Computed values

Ti2Pd2Sn (R-3m), (10-11)-oriented surface, 3.7 Å thin film by r2SCAN+SOC → WF 3.8 eV